DFT results

[DFT (r2SCAN)] In2Se [C2/m] (remark: doubtful: it includes the strain energy of another functional's geometry): energy relative to the Pnnm structure = -53.39 meV/atom
[DFT (r2SCAN)] PdSe2 [Fd-3m] (remark: doubtful: it includes the strain energy of another functional's geometry): energy relative to the Pnnm structure = -16.00 meV/atom
[hybrid DFT (HSE06)] CN [F-43m] (remark: doubtful: it includes the strain energy of another functional's geometry): energy relative to the Pnnm structure = 2294 meV/atom
[LDA (VWN)] WSb2 [I4/mcm] (remark: doubtful: it includes the strain energy of another functional's geometry): energy relative to the Pnnm structure = -89.10 meV/atom